First-principles data

We ran transition-state theory on HSE06-D3(BJ) on r²SCAN+rVV10 geometries on one H2O molecule on free-standing monolayer h-BN with a six-atom hole (one ring) whose 6 rim atoms each carry one H (remark: not checked against measurements; rough, by a factor of ten or more; no tunnelling) and found that its log10 of the crossing frequency in s⁻¹ through a single pore from the gas at 1 bar, 25 °C is -11.1 and its log10 of the crossing frequency in s⁻¹ through a single pore from the gas at 1 bar, 400 °C is -2.0. When the conversion of MoO2(NH)Cl2* and H* to MoO2(NH)Cl* and HCl* on the mixed Mo–N termination of β-Mo2N(001) is calculated with harmonic transition-state theory on rev-vdW-DF2 (remark: this method missed its lab check on barriers; the program warned about an electronic state; only an estimate, as no saddle converged), the base-10 logarithm of the per-site reverse rate constant in s⁻¹ at 300 °C and unit coverages is 2.3. We ran r²SCAN-D4//ωB97X-D3(BJ) on the addition MoO2Br2(g) + NH3(g) → MoO(NH2)(OH)Br2(g) (remark: not checked against measurements) and found that its activation enthalpy at 298 K relative to the separated reactants on the singlet surface is 82.1 kJ/mol. We ran B2GP-PLYP-D3(BJ)//ωB97X-D3(BJ) on the unimolecular gas-phase decomposition of Co(SiH3)(CO)2 to Co(SiH3)(CO) + CO (remark: not checked against measurements; a ground state's spin is unsure) and found that its bond strength (BDE, 0 K) is 0.94 eV. We ran LDA on rutile TiO2 with 2 Ti replaced by Al and 1 oxygen vacancy in a supercell of 16 formula units (lowest arrangement found, (101) film at 0% biaxial strain, space group Fmm2, the ideal rutile cell's axes) (remark: not checked against measurements; functionals give different space groups; for one orientation of the dopants) and found that its lattice parameter a is 4.536 Å, its cell length b is 4.536 Å, its c-axis lattice constant is 2.912 Å, its volume per formula unit is 29.96 Å3 and its maximum absolute deviation of the lattice angles α, β, γ from 90° is 1.1 °. When a Zn atom (bonded to 5 O; to 4 O without the defect; 3.70 Å from the defect) at interstitial H (charge -1; as H on metal; nearest metals Zn at 1.6 Å, Zn at 1.9 Å, In at 2.7 Å, Zn at 2.9 Å and Zn at 2.9 Å) in amorphous In-Zn oxide (In:Zn = 1:3) is calculated with LAK on r²SCAN geometries (remark: such values missed their lab check; a learned potential made the glass; usually not the lowest form at this charge; includes a lasting rearrangement of the glass), the C_Q (e²qQ/h) of ⁶⁷Zn is -23.9 MHz. When AlN(10-10), with one F on each top Al and one H on each top N, after replacing 3.2 N per nm² by 3 F each (0.93 nm² cell) is calculated with r²SCAN+rVV10 (remark: a rebuilt layer, which a real surface needn't reach), the initial mean Bader charge of surface Al later bonded to 1 added F is 2.51 e, the ⟨q_Bader⟩ after modification, surface Al coordinated by 1 added F is 2.53 e, the ⟨d(Al–N)⟩ of the intact back bonds before modification for surface Al bonded to 1 of the added F atoms is 1.882 Å and the average length of the unbroken Al–N back bonds after surface modification, for surface Al atoms with 1 added F attached is 1.856 Å. When the reaction Ni* + NbCl5(g) → [1 Nb in Ni's place, with 3 Cl adsorbed]* + NiCl2(g) at a top Ni atom (originally bonded to 5 O) on clean NiO(100) (surface unit cell of 1.38 nm²) is calculated with HSE06-D3(BJ)//r²SCAN+rVV10 (remark: not checked against measurements), the ΔE of the conversion reaction is -2.09 eV.